Simulation summary

F_O in a-InGaZnO4 (cooling rate 270 K/ps), oxygen site, original nearest neighbors: Ga 1.89 Å, Zn 2.04 Å, Zn 2.04 Å, Zn 2.10 Å | HISS (remark: a learned potential made the glass; not checked against measurements; one site in one model; may include the glass's own relaxation; includes a lasting rearrangement of the glass) | (+/−) transition level below the conduction band: -0.33 eV
amorphous Al2O3 with 7.2 OH per 100 Å² of surface, reaction triazole* → triazole at a full inhibitor layer of 1,2,4-triazole (bound by triazole + OH* → C2H2N3* + H2O; 2.7 per nm²), 1.11 nm² surface unit cell | HSE06-D3(BJ)//r2SCAN+rVV10 (remark: r2SCAN+rVV10 missed its lab check on layers' densities and losses; one patch of a glass that a learned potential made; the slab has a lower form) | reaction energy to the adsorbed products: 0.46 eV | energy change of reaction, with the gaseous product released from the surface: 1.77 eV | energy of desorption of the volatile product: 1.31 eV
MoO2Cl2 adsorbed on bare CoSi2(111), ending in a Si-Co-Si trilayer, coverage 0.91 per nm², intact | r2SCAN+rVV10 (remark: partly dissociated, with a bond stretched by over 18%) | shortest Mo_ads–Co_surf bond distance: 2.51 Å | shortest Mo_ads–Si_surf bond distance: 2.53 Å | shortest Cl_ads–Si_surf bond distance: 2.15 Å | shortest O_ads–Co_surf bond distance: 1.98 Å | shortest O_ads–Si_surf bond distance: 1.67 Å | maximum change in Mo–Cl bond length upon adsorption: 0.534 Å
OH-terminated α-quartz SiO2(0001) (geminal silanols, 9.7 OH/nm²), etch step (*O)2SiF2 + NH3(g) → (*O)SiF2(NH2) + *OH (NH3 breaking the Si-O back bond), 1.44 nm² supercell | HSE06-D3(BJ)//r2SCAN+rVV10 (remark: not checked against measurements) | ΔE_ads prior to reaction (< 0 when bound): -0.78 eV | reaction energy from separated reactants to product: 0.57 eV | ΔE_rxn (separated reactants → product, best site found): 0.06 eV